SrVF5 in No. 14 was studied in r2SCAN+U, where its Pugh's ductility index (B/G) equals 2.10, its speed of longitudinal sound waves equals 5.05 km/s, its S-wave velocity VS equals 2.72 km/s, its average elastic wave velocity vm equals 3.04 km/s, its Debye temp. equals 381 K and its minimum lattice thermal conductivity equals 1.0 W m-1 K-1.

Within DFT (r2SCAN), HoCr2Si2 in No. 139 (remark: metallic, and in good metals electrons carry most of the heat) is found to have a Pugh's ductility index (B/G) of 1.47, a speed of longitudinal sound waves of 5.53 km/s, a S-wave velocity VS of 3.30 km/s, an average elastic wave velocity vm of 3.66 km/s, a Debye temp. of 426 K and a minimum lattice thermal conductivity of 1.0 W m-1 K-1.